DFT results

compound  symmetry  case  method  result
(100)-oriented RuSrSi3 surface  I4mm  8.4 Å thick film  HSEsol  average DOS within approximately ±0.2 eV of the Fermi level 0.391 states/eV per atom
NaLi2InF6  R3  Mg substituting for Li (site 1 of 2), 1 in 8  r2SCAN+rVV10  calculated widest band gap in the vicinity of the Fermi level 5.340 eV; calculated energy gap between occupied and unoccupied states 0.000 eV